First-principles data

At the r2SCAN meta-GGA level, RhIrV2 (space group Cmmm) shows a first-shell Ir bond distance (max.) of 2.916 Å. At the DFT-LDA level, LaHg2Cd (space group Fm-3m) shows a bulk elastic modulus of 76 GPa. At the HSE06 hybrid DFT level, NiSeO3 (space group Pnma) (remark: not the ground state) shows a first-shell O bond distance (max.) of 1.718 Å. At the r2SCAN meta-GGA level, Fe2La3Ge2 (space group Immm) shows a theoretical density of 6.848 g cm⁻³, a mean nearest-neighbour (NN) spacing of 2.588 Å, a lattice parameter along the a axis of 4.256 Å, a b lattice parameter of 4.510 Å, a unit cell dimension c of 17.02 Å and a mean distance between the iron site and the 3 closest atoms of 2.295 Å. According to HSE06 hybrid DFT, Sn5MgSe6 (space group C2/m) has an atomic volume of 26 Å³/atom. According to SevenNet-0 (machine-learned potential), Ag2BeGeO4 (space group I-4) (remark: without LO-TO splitting) has a maximum zone-center phonon frequency (no LO-TO splitting) of 750 1/cm. According to MACE-MPA-0 (machine-learned potential), AlLaSiO5 (space group C2/c) has an enthalpy of formation of -3.3 eV atom⁻¹. At the DFT (PBEsol) level, AgCo6Ni (space group P4/mmm) (at 3 GPa) shows a total magnetic moment per atom of 1.3 μB per atom. According to r2SCAN meta-GGA, GaAl6P4As3 (space group R3m) has an enthalpy of formation of -0.7 eV atom⁻¹. At the HSE06 hybrid DFT level, CuPt6Zr (space group P4/mmm) (at 4 GPa) shows a theoretical band-gap energy of 0.0 eV. According to TASK, HfTl2Cl4Br2 (space group C2/m) has a theoretical direct gap E_g,dir of 4.797 eV. At the DFT (PBEsol) level, Eu3SnZnTe5 (space group R3m) (at 0.5 GPa) shows a ΔV/V of -1.138 %. According to PET-MAD-S 1.6 (machine-learned potential), BiZnSc (space group I4/mmm) has an enthalpy of formation of -0.4 eV atom⁻¹. According to r2SCAN meta-GGA, GeSb2Se4 (space group I-4m2) has an atomic volume of 26 Å³/atom. According to r2SCAN+D3(BJ), SnZrHf2S8 (space group P1) (P1 order) (remark: doubtful) has an electron band mass of 0.54 mₑ. According to TASK, BaSrCl4 (space group P4/mmm) has an electron band mass of 0.83 mₑ.